Within r2SCAN, tetragonal AuIrPdTi (I-4m2, tetragonal) is found to have a crystallographic density D<sub>x</sub> of 14.77 g cm⁻³, a nearest-neighbor distance averaged over all atoms of 2.765 angstrom, an a-axis lattice constant of 4.001 angstrom, a cell length c of 7.633 angstrom and a mean bond length between the Ir site and its 12 nearest neighbours of 2.786 angstrom. Within r2SCAN, rhombohedral Hf<sub>3</sub>ON (R3m, rhombohedral) is found to have a crystallographic density D<sub>x</sub> of 13.52 g cm⁻³, a nearest-neighbor distance averaged over all atoms of 2.264 angstrom, an a-axis lattice constant of 3.216 angstrom and a mean bond length between the O site and its 6 nearest neighbours of 2.307 angstrom. hexagonal CuNaSe (P-6m2, hexagonal) was studied in HSE06, where its crystallographic density D<sub>x</sub> equals 4.399 g cm⁻³, its nearest-neighbor distance averaged over all atoms equals 2.647 angstrom, its a-axis lattice constant equals 4.113 angstrom, its cell length c equals 4.264 angstrom and its mean bond length between the Na site and its 12 nearest neighbours equals 3.191 angstrom. hexagonal Cu<sub>2</sub>Sb (P6<sub>3</sub>/mmc, hexagonal) was studied in PBEsol, where its crystallographic density D<sub>x</sub> equals 8.445 g cm⁻³, its nearest-neighbor distance averaged over all atoms equals 2.537 angstrom, its a-axis lattice constant equals 3.977 angstrom, its cell length c equals 7.144 angstrom and its mean bond length between the Cu site and its 7 nearest neighbours equals 2.573 angstrom. When Cu2Sb (cuprostibite, P4/nmm) is measured, the density is 8.42 g/cm³ (calculated from cell, natural mineral, X-ray). tetragonal Al<sub>2</sub>ZnCr (I-4m2, tetragonal) was studied in r2SCAN (remark: doubtful: a missing or small moment may come from starting with too little spin, or none), where its crystallographic density D<sub>x</sub> equals 5.308 g cm⁻³, its nearest-neighbor distance averaged over all atoms equals 2.556 angstrom, its a-axis lattice constant equals 3.615 angstrom, its cell length c equals 8.202 angstrom and its mean bond length between the Cr site and its 12 nearest neighbours equals 2.674 angstrom. Within r2SCAN, RuZnGaAl (F-43m) is found to have a crystallographic density D<sub>x</sub> of 7.873 g cm⁻³, a nearest-neighbor distance averaged over all atoms of 2.622 angstrom, an a-axis lattice constant of 6.055 angstrom and a mean bond length between the Zn site and its 8 nearest neighbours of 2.622 angstrom. monoclinic Hg<sub>3</sub>ZnTeSe<sub>3</sub> (Cm, monoclinic) was studied in r2SCAN, where its crystallographic density D<sub>x</sub> equals 7.369 g cm⁻³, its nearest-neighbor distance averaged over all atoms equals 2.563 angstrom, its a-axis lattice constant equals 8.732 angstrom, its unit-cell parameter b equals 8.685 angstrom, its cell length c equals 7.496 angstrom and its interaxial angle β in the conventional cell equals 125.1 deg. Within r2SCAN, cubic WV<sub>4</sub>Ta (F-43m, cubic) is found to have a crystallographic density D<sub>x</sub> of 10.87 g cm⁻³, a nearest-neighbor distance averaged over all atoms of 2.628 angstrom, an a-axis lattice constant of 7.029 angstrom and a mean bond length between the Ta site and its 16 nearest neighbours of 2.947 angstrom. Within r2SCAN, Ta2Ru2PtCo3 (C2/m) is found to have a crystallographic density D<sub>x</sub> of 14.49 g cm⁻³, a nearest-neighbor distance averaged over all atoms of 2.643 angstrom, an a-axis lattice constant of 9.096 angstrom, a unit-cell parameter b of 5.385 angstrom, a cell length c of 5.357 angstrom and an interaxial angle β in the conventional cell of 125.1 deg. triclinic Be<sub>4</sub>Br<sub>6</sub>ICl (P1, triclinic) was studied in HSE06+D3, where its crystallographic density D<sub>x</sub> equals 3.179 g cm⁻³, its nearest-neighbor distance averaged over all atoms equals 2.160 angstrom, its a-axis lattice constant equals 6.791 angstrom, its unit-cell parameter b equals 6.829 angstrom, its cell length c equals 8.036 angstrom and its average distance from I to its 2 nearest neighbors equals 2.402 angstrom. Within r2SCAN, monoclinic In<sub>3</sub>Na<sub>2</sub>BrCl<sub>4</sub> (C2/m, monoclinic) is found to have a crystallographic density D<sub>x</sub> of 3.553 g cm⁻³, a nearest-neighbor distance averaged over all atoms of 2.880 angstrom, a unit-cell parameter b of 4.244 angstrom, a cell length c of 11.14 angstrom, an interaxial angle β in the conventional cell of 119.9 deg and an average distance from Br to its 6 nearest neighbors of 3.093 angstrom. PtZn2Cu (Cmmm) was studied in r2SCAN, where its crystallographic density D<sub>x</sub> equals 11.99 g cm⁻³, its nearest-neighbor distance averaged over all atoms equals 2.645 angstrom, its a-axis lattice constant equals 5.368 angstrom, its unit-cell parameter b equals 7.227 angstrom, its cell length c equals 2.780 angstrom and its mean bond length between the Zn site and its 12 nearest neighbours equals 2.674 angstrom. orthorhombic Sn<sub>2</sub>Pb<sub>3</sub>Se<sub>5</sub> (Immm, orthorhombic) was studied in r2SCAN, where its crystallographic density D<sub>x</sub> equals 7.274 g cm⁻³, its nearest-neighbor distance averaged over all atoms equals 3.031 angstrom, its a-axis lattice constant equals 4.323 angstrom, its unit-cell parameter b equals 6.120 angstrom, its cell length c equals 21.64 angstrom and its mean bond length between the Se site and its 6 nearest neighbours equals 3.059 angstrom. Within r2SCAN, KTaSe2 (P-6m2) is found to have a crystallographic density D<sub>x</sub> of 6.928 g cm⁻³, a nearest-neighbor distance averaged over all atoms of 2.772 angstrom, an a-axis lattice constant of 3.599 angstrom, a cell length c of 8.075 angstrom and a mean bond length between the K site and its 6 nearest neighbours of 3.191 angstrom. tetragonal AgBS<sub>2</sub> (I-42d, tetragonal) was studied in r2SCAN, where its crystallographic density D<sub>x</sub> equals 4.712 g cm⁻³, its nearest-neighbor distance averaged over all atoms equals 2.100 angstrom, its a-axis lattice constant equals 5.491 angstrom, its cell length c equals 8.545 angstrom and its mean bond length between the B site and its 4 nearest neighbours equals 1.950 angstrom. rhombohedral TiZr<sub>3</sub>Se<sub>8</sub> (R-3m, rhombohedral) was studied in r2SCAN+D3(BJ), where its crystallographic density D<sub>x</sub> equals 5.204 g cm⁻³, its nearest-neighbor distance averaged over all atoms equals 2.623 angstrom, its a-axis lattice constant equals 7.465 angstrom, its cell length c equals 18.91 angstrom and its mean bond length between the Se site and its 3 nearest neighbours equals 2.656 angstrom. Within r2SCAN, trigonal Zn<sub>2</sub>MgAs<sub>2</sub> (P-3m1, trigonal) is found to have a crystallographic density D<sub>x</sub> of 5.327 g cm⁻³, a nearest-neighbor distance averaged over all atoms of 2.570 angstrom, an a-axis lattice constant of 4.051 angstrom, a cell length c of 6.688 angstrom and a mean bond length between the As site and its 7 nearest neighbours of 2.658 angstrom. Within r2SCAN, AgCd2Ga (R3m) is found to have a crystallographic density D<sub>x</sub> of 8.609 g cm⁻³, a nearest-neighbor distance averaged over all atoms of 2.920 angstrom, an a-axis lattice constant of 3.108 angstrom, a cell length c of 27.83 angstrom and a mean bond length between the Cd site and its 12 nearest neighbours of 3.020 angstrom. monoclinic Sb<sub>2</sub>Se<sub>2</sub>BrCl (Cm, monoclinic) was studied in r2SCAN+D3(BJ), where its crystallographic density D<sub>x</sub> equals 4.912 g cm⁻³, its nearest-neighbor distance averaged over all atoms equals 2.821 angstrom, its a-axis lattice constant equals 26.17 angstrom, its unit-cell parameter b equals 4.000 angstrom, its cell length c equals 6.919 angstrom and its interaxial angle β in the conventional cell equals 105.3 deg. monoclinic Nb<sub>4</sub>Te<sub>5</sub>S<sub>3</sub> (Cm, monoclinic) was studied in r2SCAN+D3(BJ), where its crystallographic density D<sub>x</sub> equals 6.246 g cm⁻³, its nearest-neighbor distance averaged over all atoms equals 2.600 angstrom, its a-axis lattice constant equals 12.25 angstrom, its unit-cell parameter b equals 7.102 angstrom, its cell length c equals 6.769 angstrom and its interaxial angle β in the conventional cell equals 93.05 deg. Within r2SCAN, tetragonal Pb<sub>2</sub>Sn<sub>4</sub>SiC (I-4, tetragonal) is found to have a crystallographic density D<sub>x</sub> of 6.774 g cm⁻³, a nearest-neighbor distance averaged over all atoms of 2.455 angstrom, an a-axis lattice constant of 6.197 angstrom, a cell length c of 11.86 angstrom, an average distance from Si to its 4 nearest neighbors of 2.626 angstrom and an average distance from C to its 4 nearest neighbors of 2.237 angstrom. tetragonal CuNa<sub>2</sub>LiO<sub>2</sub> (I4/mmm, tetragonal) was studied in r2SCAN, where its crystallographic density D<sub>x</sub> equals 2.976 g cm⁻³, its nearest-neighbor distance averaged over all atoms equals 1.990 angstrom, its a-axis lattice constant equals 4.822 angstrom, its cell length c equals 7.126 angstrom and its mean bond length between the Li site and its 22 nearest neighbours equals 3.245 angstrom. Within r2SCAN, tetragonal Cu<sub>2</sub>Zr<sub>3</sub>Hf (P4mm, tetragonal) is found to have a crystallographic density D<sub>x</sub> of 8.386 g cm⁻³, a nearest-neighbor distance averaged over all atoms of 2.838 angstrom, an a-axis lattice constant of 3.201 angstrom, a cell length c of 11.19 angstrom and a mean bond length between the Cu site and its 12 nearest neighbours of 2.966 angstrom. cubic GaCa<sub>3</sub>O (Pm-3m, cubic) ((001) in-plane biaxial strain of +0.8%) was studied in r2SCAN (remark: doubtful: the k-mesh, or the interpolation on it, may be too coarse), where its crystallographic density D<sub>x</sub> equals 3.115 g cm⁻³, its nearest-neighbor distance averaged over all atoms equals 2.586 angstrom, its minimum distance from Ga to its nearest neighbors equals 3.378 angstrom and its strain component in the direction normal to (001) equals -0.691 %. Within r2SCAN, PtSi (P4/nmm) is found to have a crystallographic density D<sub>x</sub> of 12.76 g cm⁻³, a nearest-neighbor distance averaged over all atoms of 2.413 angstrom, an a-axis lattice constant of 3.432 angstrom, a cell length c of 4.932 angstrom and a mean bond length between the Pt site and its 6 nearest neighbours of 2.518 angstrom. In experiments on PtSi (orthorhombic, Pnma), the density is 12.4 g/cm³ (298 K). WPd3Cu2 (P4/mmm) was studied in r2SCAN, where its crystallographic density D<sub>x</sub> equals 12.60 g cm⁻³, its nearest-neighbor distance averaged over all atoms equals 2.634 angstrom, its a-axis lattice constant equals 2.782 angstrom, its cell length c equals 10.73 angstrom and its mean bond length between the Pd site and its 12 nearest neighbours equals 2.700 angstrom. cubic LaBa<sub>2</sub>AsO<sub>6</sub> (Fm-3m, cubic) was studied in r2SCAN, where its crystallographic density D<sub>x</sub> equals 6.535 g cm⁻³, its nearest-neighbor distance averaged over all atoms equals 2.131 angstrom, its a-axis lattice constant equals 8.407 angstrom and its mean bond length between the La site and its 6 nearest neighbours equals 2.346 angstrom. NaMgAs (F-43m) was studied in r2SCAN, where its crystallographic density D<sub>x</sub> equals 2.975 g cm⁻³, its nearest-neighbor distance averaged over all atoms equals 2.808 angstrom, its a-axis lattice constant equals 6.486 angstrom and its mean bond length between the As site and its 8 nearest neighbours equals 2.808 angstrom. Within r2SCAN, tetragonal Pd<sub>2</sub>CaP<sub>4</sub> (I4/mmm, tetragonal) is found to have a crystallographic density D<sub>x</sub> of 4.719 g cm⁻³, a nearest-neighbor distance averaged over all atoms of 2.367 angstrom, an a-axis lattice constant of 6.976 angstrom, a cell length c of 5.448 angstrom and a mean bond length between the Ca site and its 24 nearest neighbours of 3.623 angstrom. Within HSE06, Pb2ZnS3 (C2/m) is found to have a crystallographic density D<sub>x</sub> of 6.613 g cm⁻³, a nearest-neighbor distance averaged over all atoms of 2.510 angstrom, an a-axis lattice constant of 12.46 angstrom, a unit-cell parameter b of 5.862 angstrom, a cell length c of 4.080 angstrom and an interaxial angle β in the conventional cell of 103.9 deg. NaCd2GaSeS3 (Cm) was studied in r2SCAN, where its crystallographic density D<sub>x</sub> equals 4.084 g cm⁻³, its nearest-neighbor distance averaged over all atoms equals 2.416 angstrom, its a-axis lattice constant equals 8.658 angstrom, its unit-cell parameter b equals 8.733 angstrom, its cell length c equals 6.787 angstrom and its interaxial angle β in the conventional cell equals 128.7 deg. Within r2SCAN, tetragonal SnCuCa (P4/nmm, tetragonal) is found to have a crystallographic density D<sub>x</sub> of 5.302 g cm⁻³, a nearest-neighbor distance averaged over all atoms of 2.808 angstrom, an a-axis lattice constant of 4.489 angstrom, a cell length c of 6.911 angstrom and a mean bond length between the Cu site and its 4 nearest neighbours of 2.662 angstrom.